With r²SCAN+rVV10, we obtain for a metal-ferroelectric-metal stack of (001)-oriented P4mm BaTiO<sub>3</sub> and Pt(001) electrodes at zero bias (17 cation planes terminated by BaO, biaxial strain of -3%, fcc Pt strained to the film's in-plane lattice, abrupt single-domain, planes counted from the interface the polarization points away from) (remark: not checked against measurements) an out-of-plane polar cation–anion displacement in cation layer 13 of 0.26 Å, an out-of-plane polar cation–anion displacement in cation layer 14 of 0.25 Å, an out-of-plane polar cation–anion displacement in cation layer 15 of 0.27 Å, an out-of-plane polar cation–anion displacement in cation layer 16 of 0.24 Å and an out-of-plane polar cation–anion displacement in cation layer 17 of 0.34 Å.